First-principles data

YVO<sub>3</sub> (Pnma), (001)-oriented surface, film 5.2 angstroms in thickness | DFT (PBEsol) | surface energy σ: 1.50 J m⁻²
LaY<sub>3</sub>Ag<sub>2</sub> (P4/mmm), (110)-oriented surface, film 7.6 angstroms in thickness | DFT (PBEsol) | surface energy σ: 1.02 J m⁻²
Hf<sub>6</sub>Fe<sub>5</sub>Co (Immm), (001)-oriented surface, film 6.6 angstroms in thickness | r2SCAN meta-GGA (remark: doubtful) | surface energy σ: 2.24 J m⁻²
Sc<sub>5</sub>SeS<sub>5</sub> (C2/m), (100)-oriented surface, film 10.9 angstroms in thickness | PET-OMAD-S (machine-learned potential) | surface energy σ: 1.57 J m⁻²